DFT results

an O vacancy with added H near the interface of amorphous HfO2 on monolayer MoS2, 1.1 Å into the amorphous HfO2 from interface 1
functional: r²SCAN+rVV10
remark: one site in one model; one charge is only metastable; the passivant doesn't stay bonded at the defect; includes a wider rearrangement of the stack; the same calculation in HSE06 missed its lab check
ε(+3/+2) − E_VBM (monolayer MoS2): 5.39 eV
ε(+3/+1) − E_VBM (monolayer MoS2): 1.96 eV
ε(+2/+1) − E_VBM (monolayer MoS2): -1.46 eV

interstitially incorporated O close to where an amorphous Al2O3 film meets a single layer of MoS2, 5.5 Å into the amorphous Al2O3 from interface 1, bonded to 2 Al + 1 O at charge +1, bonded to 3 Al at charge -2
functional: TASK
remark: one site in one model; one charge is only metastable; the glass itself may hold the carrier; the same calculation in HSE06 missed its lab check
ε(+1/0) − E_VBM (monolayer MoS2): -0.52 eV